Simulation summary

F adsorbed on clean Si(100)-p(2×2) with tilted dimers, 5.1 atoms/nm², in-plane supercell area: 1.18 nm2
functional: r²SCAN+rVV10
remark: from a provisional projection
initial-state average ICOHP of the back bonds to Si left unbroken, for surface Si that gains 1 added F neighbours: -5.59 eV
mean ICOHP of the intact Si–Si back bonds after modification, for surface Si bonded to 1 added F: -5.49 eV